Crystal  Space group  System  Method  Remark  Electron band mass [m_0]  expt.
orthorhombic Ta<sub>2</sub>NbBiO<sub>10</sub> (tantalum niobium bismuth oxide)  Amm2  -  r2SCAN+D3(BJ)  -  1.15  -
monoclinic Ga<sub>3</sub>In<sub>2</sub>Sb<sub>3</sub>N<sub>8</sub>  Pm  -  rSCAN  doubtful: the gap is so narrow that the bands may be inverted  0.37  -
trigonal ScAl<sub>3</sub>O<sub>6</sub> (scandium aluminum oxide)  P-3m1  at 4 GPa  TPSS  -  1.87  -
hexagonal W<sub>3</sub>MoS<sub>8</sub> (tungsten molybdenum sulfide)  P-6m2  +0.75% shear strain between [1-100] and [0001]  DFT (PBEsol)  doubtful  0.53  -
rhombohedral CaAl<sub>2</sub>TiO<sub>6</sub> (calcium aluminum titanium oxide)  R32  -  DFT (PBE)  doubtful  1.63  -
orthorhombic K<sub>2</sub>NaGaP<sub>2</sub> (potassium sodium gallium phosphide)  Ibam  -  DFT (PBE)  -  0.17  -
rhombohedral Mg<sub>3</sub>Hg<sub>2</sub>S<sub>4</sub>Se  R3m  +1% biaxial strain in the (0001) plane  PW91  -  0.11  -
PbBi<sub>2</sub>Se<sub>4</sub> (lead bismuth selenide)  -  nanosheet  SCAN  -  0.12  -
tetragonal PbCsBr<sub>2</sub>Cl  P4/mmm  -1.6% biaxial strain in the (100) plane  WC  -  0.19  -
ilmenite CdSnO3  R-3  +4.5% biaxial strain in the (11-20) plane, other dimensions held  DFT (PBEsol)  -  0.13  -
BaCaHf2O6  Fm-3m  -  rSCAN  -  0.51  -
rhombohedral InAl<sub>3</sub>O<sub>6</sub> (indium aluminum oxide)  R3  -  DFT (PBE)  -  0.35  -
Hf3ZrO8  Amm2  on the lattice of Hf3TiO8  DFT (PBEsol)  -  0.95  -
tetragonal NaAgO (sodium silver oxide)  I4/mmm  -  r2SCAN meta-GGA  -  0.58  -
trigonal Ga<sub>4</sub>PAs<sub>3</sub>  P3m1  -  PW91  -  0.03  GaP0.25As0.75 (alloy, F-43m): electron mass = 0.15 m_e (5.7e+18 carriers per cm³, 300 K, n-type, reflectivity and Faraday rotation)
Ge<sub>2</sub>S<sub>3</sub>Se  -  nanosheet  r2SCAN meta-GGA  doubtful  0.28  -
wurtzite MgTe  P63mc  -0.75% biaxial strain in the (0001) plane  rSCAN  -  0.19  -
Ga3Sc2AlPN5  P3  +1.5% biaxial strain in the (11-20) plane  DFT (PBEsol)  -  0.72  -
cubic Al<sub>4</sub>Sb<sub>3</sub>P  P-43m  +1% uniaxial strain along [111]  DFT (PBEsol)  -  0.20  -
Mg2Zn3O5  Cm  -1.5% biaxial strain in the (001) plane, other dimensions held  r2SCAN meta-GGA  -  0.28  -
tetragonal SrAu<sub>2</sub>O<sub>4</sub> (strontium gold oxide)  I4<sub>1</sub>/a  -  DFT (PBE)  -  2.31  -
orthorhombic MgGeN2  Pna21  -  r2SCAN meta-GGA  -  0.26  -
β-cristobalite SiO<sub>2</sub>  Fd-3m  at 3 GPa  DFT (PBE)  -  0.60  SiO2 (amorphous): electron mass = 0.5 m_e (film, tunnelling effective mass, thermally grown thin oxide, Fowler-Nordheim tunnelling)
trigonal Mo<sub>4</sub>SeTe<sub>7</sub>  P3m1  +1.5% biaxial strain in the (0001) plane  rev-vdW-DF2  doubtful: the gap is so narrow that the bands may be inverted  0.76  -